Computed values

Crystal & Symmetry & System & Functional & Remark & Result \\
\hline
Mg2CdO3 & P-3m1 & - & DD-r²SCANH with spin-orbit coupling & - & theoretical bandgap 4.91 eV \\
tetragonal tungsten disilicide & I4/mmm & - & r2SCAN & - & Fermi velocity (RMS average) 7.77 10⁵ m/s; Drude plasma frequency for E ∥ a 2.62 eV; plasma frequency along the b axis 2.62 eV; ω_p,c 2.95 eV \\
Tb2Al(101) surface & Pnma & - & r2SCAN & - & vacuum work function 3.34 eV \\
AlMoO3 & C2/c & temperature: 300 & Boltzmann equation in the hybrid HSE06 & without scattering by spins & orientationally averaged κ_ph at T = 300 K from the BTE with HSE06 force constants 17.50 W m-1 K-1; lowest directional lattice thermal conductivity at 300 K from the Boltzmann transport equation with HSE06 15.96 W m-1 K-1; κ_L,max/κ_L,min at 300 K (HSE06, BTE) 1.18 \\